| crystal | symmetry | case | method | remark | result |
|---|---|---|---|---|---|
| Al₂Te₃ | Cc, No. 9 | - | r2SCAN+rVV10 | - | average volume per atom 31.7 Å³/atom |
| Ca₃Ru₄Ge₄ | I-43m, No. 217 | - | r2SCAN meta-GGA | - | formation energy per atom -0.56 eV per atom |
| Ba2Ir2SbAs | Pmc21 | - | r2SCAN meta-GGA | - | ρ_calc 8.76 g/cm3; formation energy ΔE_cp relative to the most competing phases 143 meV per atom; cohesive energy 4.69 eV per atom; total DOS at the Fermi energy 0.83 per eV per atom |
| Na₂Ta₄W₅H₁₁ | I-4m2, No. 119 | - | r2SCAN, harmonic | - | min. optical phonon freq. at Γ (DFT-r2SCAN, neg. if imag.) 32 cm-1; highest Γ-point phonon frequency without LO-TO splitting (r2SCAN) 1802 cm-1; r2SCAN frequency of the softest cell-doubling mode (imaginary shown as negative) -18 cm-1; highest phonon frequency calculated with r2SCAN 1841 cm-1 |
| Mg₄Ni₂SiO₈ | I4/mmm, No. 139 | transition: Néel | r2SCAN+U fit to orders | - | mean-field Néel temperature T_N from energy mapping 417 K; paramagnetic Curie temperature θ_p by total-energy mapping of magnetic orders -496 K; width of the magnon spectrum from mapping the energies of magnetic orders onto a spin model 112 meV; magnon velocity from energy mapping 43.2 km/s |
| Fe₂OCl₄ | C2/m, No. 12 | - | r2SCAN meta-GGA | - | formation energy per atom -1.18 eV per atom |
| GdScSi | I4/mmm, No. 139 | - | DFT (PBE) | - | formation energy per atom -0.66 eV per atom |
| Rh₂Ga | P-62m, No. 189 | - | DFT (PBE) | - | magnetization M 0.00 μB/atom |
| Mn₂TiRuO₆ | R-3, No. 148 | - | r2SCAN+U | the magnetic order is undecided | site magnetic moment (max.) 4.13 Bohr magnetons; μ_0M_s 0.00 T; magnitude of the spin polarization at the Fermi level 0.0 %; energy by which FM order is favored over the best competing order -1 meV per magnetic atom |
| K₂ThO₃ | C2/m, No. 12 | - | HSE06 hybrid DFT | - | computed electronic band gap 5.27 eV |
| Li₂BeF₄ | Cmcm, No. 63 | - | r2SCAN meta-GGA | - | magnetization M 0.00 μB/atom |
| Nb₆RhSb | Pm-3, No. 200 | - | DFT (PBE) | - | ρ_calc 9.06 g/cm3; cohesive energy 6.50 eV per atom; total DOS at the Fermi energy 1.66 per eV per atom |
| Ba₂Ce₂Th₃O₁₁ | R-3m, No. 166 | - | the free ion's multiplets | - | 300 K effective moment of the f-block ion in the free-ion limit 2.6 Bohr magnetons |
| C49 ZrSi₂ | - | - | DFT (PBE) | - | B_0 126 GPa |
| GaAlV₂O₈ | C2, No. 5 | - | r2SCAN meta-GGA | - | average volume per atom 19.2 Å³/atom |
| Li3Ga2AlO6 | C2/m | - | r2SCAN meta-GGA | - | ρ_calc 4.59 g/cm3; formation energy ΔE_cp relative to the most competing phases 33 meV per atom; cohesive energy 5.02 eV per atom |